compound; symmetry; functional; isochoric specific heat at 298 K [J/(g K)]
ZnPtF6; R-3; DFT-r2SCAN; 0.436
C2H6N4O; P21/c; r2SCAN+rVV10; 1.34